According to PBE, the (001) surface of Ti3CuAl2 [P2/m] (6.8 Å film) has an average nearest-neighbor distance of 2.619 angstrom, a geometric slab thickness excluding atomic radii of 4.622 angstrom and a shortest nearest-neighbor distance of 2.528 angstrom.
According to WC, the (1 1 0) surface plane of cubic LiPZn [F-43m] (14.2 Å thick) has an E_vac − E_VBM of 4.0 eV.